{"formula": "Ru(0001) with its terrace covered by 4.0 F per nm²", "case": "etch step *RuO2 + *F → RuO2F(g) (the Ru is an adatom, and takes F from the terrace), 1.01 nm² cell", "xc": "rev-vdW-DF2//r2SCAN+rVV10", "remark": "not checked against measurements; the open-shell product is less sure", "reaction energy (to the separated products) [eV]": 4.25, "desorption energy of the gaseous product (from its lowest adsorbed form found) [eV]": 4.55}